Simulation summary

According to r²SCAN, CoPrBN in P4/nmm, tetragonal has a volume of 12.4 Å³ per atom.